Computed values

Compound & Symmetry & Method & E$_{f}$ [eV per atom] \\
\hline
tetragonal Sc$_{2}$PCl$_{3}$ & P4/mmm, no. 123 & PET-MAD-S 1.6 (machine-learned potential) & -1.9 \\
Ni6PGaSn & P-6, hexagonal & DFT (PBE) & -0.3 \\
monoclinic VNbC$_{2}$ & C2/m, no. 12 & DFT (PBE) & -0.5 \\
cubic Na$_{4}$Br$_{3}$F & Pm$\bar{3}$m, no. 221 & PET-MAD-S 1.6 (machine-learned potential) & -2.0 \\
monoclinic In$_{3}$Ga$_{3}$As$_{2}$PSb$_{3}$ & Pm, no. 6 & DFT (PBEsol) & -0.1 \\
monoclinic RuCoAl$_{2}$ & P2$_{1}$, no. 4 & MACE-MPA-0 (machine-learned potential) & -0.4 \\
trigonal In$_{6}$AsSb$_{5}$ & P3m1, no. 156 & PET-MAD-S 1.6 (machine-learned potential) & -0.3 \\
Cd3SSeTe & P3m1, trigonal & DFT (PBEsol) & -0.5 \\